Calculations on LaZn2GeP [Cmcm] with PBEsol yield an average DOS within approximately ±0.2 eV of the Fermi level of 0.269 states/eV per atom. Calculations on Cu3AuPd6 [C2] (constrained to the Cu3AuAg6 lattice) with PBEsol (remark: doubtful: the average over energy may be far from the value at the Fermi level itself, and can even change the other way) yield an average DOS within approximately ±0.2 eV of the Fermi level of 1.170 states/eV per atom. With PBEsol, we obtain for Co2Pt2Cu3 [C2/m] (+0.75% equibiaxial strain in (001)) an average DOS within approximately ±0.2 eV of the Fermi level of 1.000 states/eV per atom, a spin polarization P close to the Fermi level of -60.91 %, a max. atomic spin moment m_s of 1.701 μB, a strain energy E_s of 1.403 meV atom⁻¹ and a mean in-plane stress (negative in compression) of 2.415 GPa. Calculations on TiRhAgAl [I-4m2] with LDA yield an average DOS within approximately ±0.2 eV of the Fermi level of 0.822 states/eV per atom and a mean Fermi velocity ⟨v_F⟩ of 2.542 10⁵ m/s. With LDA, we obtain for FeCo5Li2 [I4/mmm] ([100] axis strained uniaxially by -2.4%) an average DOS within approximately ±0.2 eV of the Fermi level of 1.115 states/eV per atom, a spin polarization P close to the Fermi level of -54.78 % and a max. atomic spin moment m_s of 2.354 μB. Calculations on Pd4Ge [P4/nbm] with PBEsol (remark: doubtful) yield an average DOS within approximately ±0.2 eV of the Fermi level of 0.488 states/eV per atom. With LDA, we obtain for Mo2As3 [C2/m] (+0.8% biaxial strain in the (001) plane) an average DOS within approximately ±0.2 eV of the Fermi level of 0.429 states/eV per atom. With rSCAN, we obtain for Mg2HfBiO6 [R3] (+2.4% (0001) biaxial strain, out-of-plane dimension fixed) an average DOS within approximately ±0.2 eV of the Fermi level of 0.480 states/eV per atom.